DFT results

full-Heusler TiMn$_2$Ge(1 1 0), thickness t = 8.2 Å by DFT-r2SCAN (remark: doubtful) => magnetic moment 0.96 μB/atom
Rh$_3$Ni (I4/mmm) by DFT-PBEsol => magnetic moment 0.17 μB/atom
Cr$_2$Cu$_2$SbS$_6$ (C2/m) by DFT (LDA) => magnetic moment 0.45 μB/atom
TiBr2I (Cmcm) by rev-vdW-DF2 (remark: doubtful: the cell's symmetry or starting geometry may have kept it from a lower structure) => magnetic moment 0.04 μB/atom